Simulation summary

crystal	symmetry	case	method	PBEsol equilibrium volume [A^3/atom]	PBEsol formation enthalpy ΔH_f at 0 K [eV/atom]	highest PBEsol on-site magnetic moment [μB]
Ba4CuNiTi2O12	Cm	compare: mixture	PBEsol	12.82	-2.399	0.36
Nb13Co11Ge12	Pm	compare: mixture	PBEsol	14.03	-0.500	0.00